[a collision-limit estimate on CCSD(T)//PBE0-D3(BJ) with Lindemann falloff] gas-phase reaction AlCl2F → AlCl2 + F (remark: not checked against measurements): log10 of an upper bound on the rate constant in s⁻¹ (300 °C, in 100 Pa of N2) = -44.1
[DFT-PBEsol] GaPd5As (P4/mmm), r2SCAN structure: product ρλ of resistivity and mean free path (constant mean free path, along a) = 43.9 ×10⁻¹⁶ Ω m², product ρλ of resistivity and mean free path (constant mean free path, along c) = 32.4 ×10⁻¹⁶ Ω m², product ρλ of resistivity and mean free path (constant mean free path, from the conductivity's mean over directions) = 39.2 ×10⁻¹⁶ Ω m²
[B3LYP-D4/C-PCM with 12 explicit outer waters] [In(C6H5O7)(OH)(H2O)2]− in water, octahedral, singlet, ligand bound by 1 alcohol OH and 2 carboxyl O, protonated at coordinated alcohol O; ligand, in any protonation state: citrate: mean bond length from In to the ligand's carboxyl O = 2.198 Å, mean bond length from In to the ligand's alcohol OH = 2.243 Å, mean bond length from In to hydroxide = 2.086 Å, mean bond length from In to water = 2.202 Å, number of hydrogen bonds donated to the outer waters = 4, number of hydrogen bonds accepted from the outer waters = 10
[rev-vdW-DF2 with HSE06 band edges] beta-trisilicon tetranitride, Al_Si center, with the pure elements as reservoirs (remark: not checked against measurements): formation energy with Fermi level in mid gap = -0.58 eV, most stable charge with Fermi level in mid gap = -1 e
[DFT-HSE06] HfNiP (Pnma), r2SCAN structure, axes b < a < c: mean Fermi velocity = 4.16 ×10⁵ m/s
[DFT-PBEsol] polar orthorhombic (Pca21) Hf0.5Zr0.5O2, (011) film at -1% biaxial strain, one quasi-random Hf16Zr16O64 cell, single domain, axis 1 the long one and 3 along the polarization as counted from fluorite (remark: not checked against measurements): elastic constant C11 = 411 GPa, elastic constant C22 = 404 GPa, elastic constant C33 = 385 GPa, elastic constant C23 = 137 GPa, elastic constant C13 = 130 GPa, elastic constant C12 = 167 GPa
[r2SCAN+rVV10] wurtzite CoO(0001) with 5.7 bridging OH per nm² (a model of cobalt's native oxide), bis(cyclopentadienyl)dimethylhafnium adsorbed, 1.40 nm² cell: change in the cell's dipole moment on adsorption (positive if its positive end points outward) = 0.04 e Å, zero-point correction to the adsorption energy = 0.02 eV
[PBE0-D3(BJ)//ωB97X-D3(BJ)] the gas-phase dissociative ionization e⁻ + ZrCl2(OH)2 → ZrCl(OH)2 + Cl⁺ + 2 e⁻ (remark: not checked against measurements): thermochemical threshold energy at 0 K = 17.99 eV
[rev-vdW-DF2//r2SCAN+rVV10] a-TiO2 (4.1 OH/nm²), full inhibitor layer of acetylacetone (enol) (bound by Hacac + OH* → C5H7O2* + H2O), 1.46 nm² cell, 2.0 molecules per nm² (remark: r2SCAN+rVV10 missed its lab check on layers' densities and losses; one patch of a glass that a learned potential made; sensitive to the site): mean reaction energy per molecule = -0.46 eV, reaction energy of putting back the most weakly held molecule = 0.02 eV
[DFT (LDA)] polar o-phase of ZrO2 (Pca2₁), stress-free, uniform polarization reversal with oxygen crossing the cation planes, through Pbcm (remark: the same calculation in r2SCAN+rVV10 missed its lab check; real films switch at far lower fields): intrinsic coercive field from the path's steepest slope (forward) = 14.3 MV/cm, intrinsic coercive field from the path's steepest slope (backward) = 14.2 MV/cm
[r2SCAN-D4/SMD//B3LYP-D4 with no outer waters] aqueous conversion of [TaO(C2H4NO2)(OH)2(H2O)] (distorted octahedral, singlet, ligand bound by 1 amine N and 1 carboxyl O) to [Ta(C2H4NO2)(OH)4] (octahedral, singlet, ligand bound by 1 amine N and 1 carboxyl O), balanced by liquid water; ligand, in any protonation state: glycinate (remark: not checked against measurements): standard Gibbs energy change at 25 °C = -10.3 kJ/mol
[ωB97M-V//PBE0-D3(BJ)] the gas-phase reaction VCp2 + NH3 → VCp(NH2) + CpH (remark: not checked against measurements): reaction enthalpy at 298 K = 191.8 kJ/mol, Gibbs energy of reaction at 298 K and 1 bar = 170 kJ/mol, Gibbs energy of reaction at 500 K and 1 bar = 155 kJ/mol, Gibbs energy of reaction at 700 K and 1 bar = 140 kJ/mol
[TASK on r2SCAN+rVV10 geometries] ferroelectric t-BaTiO3(001) (P4mm) between (001)-oriented platinum plates with no voltage across them, 9 cation planes thick, ending in BaO, fcc Pt strained to fit the film, abrupt single-domain model (remark: the same calculation in r2SCAN+rVV10 missed its lab check; the film is so thin that its interfaces distort its middle; includes any change in the interface's bonding): change in the electron barrier on polarization switching (pointing away from the electrode minus toward it) = -0.29 eV
[r2SCAN+rVV10] Hf adatom on free-standing 1L 1H-WS2 with a V_W + 3V_S defect complex of adjacent sites, cut from the upper face, where it lands from above (remark: this method missed its lab check): height above the sheet's mid-plane = -0.13 Å
[RPBE on r2SCAN geometries] Cu (copper) (Fm-3m), slip by 1/2[1-10] on (110) (remark: not checked against measurements): unstable stacking fault energy (relaxed only along the normal) = 635 mJ/m²
[HSE06 on r2SCAN geometries] InGaZnO4 (amorphous, quench rate = 3 K/ps), O atom (bonded to 1 Ga and 2 Zn; 3.08 Å from the defect) at an O vacancy holding one H (charge -1; as H on metal; the missing O was bonded to 3 In; nearest metals In at 1.9 Å, In at 1.9 Å, In at 2.0 Å, Zn at 2.9 Å and Ga at 3.5 Å) (remark: such values missed their lab check; a learned potential made the glass; metals trap two of the electrons, and in HSE06 such forms are almost never as stable as charge +1; includes a lasting rearrangement of the glass): quadrupole coupling C_Q of ¹⁷O = 5.23 MHz
[DFT-r2SCAN] one N atom replacing one O atom in amorphous In-Ga oxide (In:Ga atomic ratio 1:2), at an O site originally bonded to Ga at 1.84 Å, Ga at 1.88 Å, In at 2.17 Å (remark: a learned potential made the glass; not checked against measurements, and a related check on crystals missed; a single hole may be bound too weakly; one site in one model; includes a lasting rearrangement of the glass): effective correlation energy U = 0.21 eV
[LAK on r2SCAN geometries] amorphous gallium-zinc oxide (2:1 Ga:Zn), Ga atom (bonded to 4 O; 2.82 Å from the defect) at an O vacancy holding two H (charge +2; as one H on metal and a hydroxyl; the missing O was bonded to 3 Ga; nearest metals Ga at 1.6 Å, Ga at 2.0 Å, Ga at 2.7 Å, Ga at 3.4 Å and Ga at 3.4 Å) (remark: such values missed their lab check; a learned potential made the glass; includes a lasting rearrangement of the glass; the sign means little, as η is near 1): quadrupole coupling C_Q of ⁷¹Ga = 27.1 MHz
[ωB97M-V/SMD//B3LYP-D4] intermediate in the aqueous cleavage of the Si-Si bond of Si(OH)F2-SiH3 (a cluster model of silicon) by water, 3 further explicit waters, in pure water, associative path; at this point: adduct: Si-Si Wiberg bond order (bond to the leaving group) = 0.89, intrinsic atomic orbital charge on the central Si = 1.59 e, intrinsic atomic orbital charge on the leaving Si = 0.29 e
[ωB97X-D3(BJ)] gaseous SnMe2(OH)2⁻, doublet, anion of: dihydroxodimethyltin: O-Sn-O angle = 160 degrees
[ωB97M(2)//PBE0-D3(BJ)] gas-phase reaction Ga(OMe)3 + H2S → Ga(OMe)2(SH) + MeOH (remark: not checked against measurements): reaction enthalpy at 298 K = -35.7 kJ/mol
[scalar-relativistic MP2] two-atom system of uncharged Mn and Fe in free space, lowest electronic state found, spin-unrestricted (remark: less sure, as one determinant describes the pair poorly; unlike r2SCAN's): net number of unpaired spins (1.3 Å apart) = 1, net number of unpaired spins (1.4 Å apart) = 1, net number of unpaired spins (1.5 Å apart) = 1
[DFT-r2SCAN] F at the coincidence interface of Rh(111) with N-terminated wurtzite AlN(000-1), one solute atom per 0.75 nm², matched at 4:3 surface cells, rotated by 30°, AlN strained by -0.1% and -0.1% (remark: this method missed its lab check; an idealized interface, with no sites tried inside the AlN; a lower, rearranged form isn't counted; a lower, rearranged form on a fracture surface isn't counted): Rice-Wang change in the work of separation per solute atom (negative if embrittling) (solute on the Rh fracture surface) = -1.98 eV, change in the work of separation per area (solute on the Rh fracture surface) = -0.42 J/m²
[r2SCAN ΔSCF on r2SCAN+rVV10 geometries] amorphous Si2N2O with 1.7 NH2, 3.4 OH and 3.4 NH per nm², surface Si atom (bonded to 3 O and N; 1.8 Å below the surface's top heavy atom) (remark: its lab check passed, but had no case like this; one small patch, and a learned potential made the glass; the surface is metastable, as it has a lower form): core-level Si 2p3/2 binding energy (from the vacuum level, calibrated to one measured line) = 107.29 eV, core-level Si 2p3/2 binding-energy shift (relative to the substrate's own line) = 0.63 eV, initial-state part of the Si 2p3/2 shift (relative to the substrate's own line) = 0.18 eV, final-state (screening) part of the Si 2p3/2 shift (relative to the substrate's own line) = 0.45 eV